First-principles data

B2BaO6Ru (R-3c)
functional: r2SCAN
nearest-neighbour B–O distance: 1.37 angstrom
nearest-neighbour Ru–O distance: 1.99 angstrom
nearest-neighbour Ba–O distance: 2.72 angstrom